DFT results

| Compound | Space group | Case | Method | Remark | Result |
|---|---|---|---|---|---|
| elementary step CHOH* + * → COH* + H* on NbSi2(10-12) with Si termination | - | - | r2SCAN+rVV10//rev-vdW-DF2 | the same calculation in rev-vdW-DF2 missed its lab check; the surface itself rearranges | activation barrier from the adsorbed reactant 0.75 eV |
| gas-phase dissociative ionization e⁻ + tmeda → (CH3)2NCHCH2N(CH3)2 + H⁺ + 2 e⁻ | - | parent molecule: tetramethylethylenediamine | PBE0-D3(BJ)//ωB97X-D3(BJ) | - | thermochemical threshold energy at 0 K 17.23 eV |
| wurtzite GaN with Zn on 8.33% of the cation sites and Si on 8.33% of the cation sites | - | (0001) film at +2% biaxial strain, one quasi-random Ga40Zn4Si4N48 cell | PBEsol | not checked against measurements | static permittivity perpendicular to c (at fixed strain) 11.19; static permittivity along c (at fixed strain) 11.88 |
| gas-phase reaction AlMe(OH)2 → AlMe(OH) + OH | - | - | PBE0-D3(BJ) | not checked against measurements | bond dissociation enthalpy at 298 K 516.3 kJ/mol; reaction entropy at 298 K and 1 bar 155 J/(mol K) |
| amorphous SiO2 with a surface OH concentration of 4.1 × 10¹⁴ cm⁻² | - | etch step (*O)2SiF2 + HF(g) + HF(g) → (*O)SiF3 + *OH + HF(g) (HF breaking the Si-O back bond, with a second HF as the proton's relay; once the site has reacted with 1 HF), at a site where one Si atom starts bonded to F at 1.57, F at 1.57, O at 1.61, O at 1.61 Å, 1.45 nm² cell | ωB97M-V//r2SCAN+rVV10 with a CCSD(T) cluster correction | r2SCAN+rVV10 missed its lab check on barriers; one patch of a glass that a learned potential made; one site of one small amorphous model; the surface is metastable, as it has a lower form | activation barrier (from the adsorbed state) 1.51 eV; transition-state energy (relative to the separated reactants) 0.44 eV; reverse barrier (from the adsorbed products) 1.26 eV |
| Al5W | #182 | O(i) defect | RPBE + defect scattering theory | not checked against measurements; only the initial slope, as a whole at.% may add far less | residual resistivity in the dilute limit (averaged over directions) 8.98 μΩ cm per at.% |
| a-In–Ga–Zn–O with cation ratio In:Ga:Zn = 4:2:3 | - | In atom (bonded to 5 O at 2.05 to 2.19 Å), defect-free, quenched sample 5 | r2SCAN with semicore states | such values missed their lab check, which had only other elements; a learned potential made the glass | quadrupole coupling C_Q of ¹¹⁵In 210 MHz |
| TiF adsorbed on Si-terminated C54-TiSi2(111) precovered with 8.8 Si per nm² | - | 1.36 nm² cell | optB88-vdW//rev-vdW-DF2 | the same calculation in rev-vdW-DF2 missed its lab check on clean surfaces | formation energy (against Ti(s), HF(g) and H2(g)) -2.55 eV; change in adsorption energy from the clean surface (positive if weaker) -0.10 eV |